Simulation summary

With r²SCAN+rVV10, we obtain for a free-standing (110) film of 8 cation layers cut from monoclinic (P21/c) Hf0.5Zr0.5O2 (Hf and Zr in alternate planes, 2×1 cell, bare) (remark: not checked against measurements) a diagonal component of the surface stress tensor along the 10.54 Å cell edge (tension positive) of -2.57 N/m, a τ_⊥ (surface stress normal to the 10.54 Å cell edge, tension positive) of 1.61 N/m and a shear surface stress along the 10.54 Å cell edge (absolute value) of 0.22 N/m.